{"formula": "Ta6ZnAu", "sg": "P4/mmm", "xc": "GGA-PBEsol", "calculated band-gap energy [eV]": 0.0}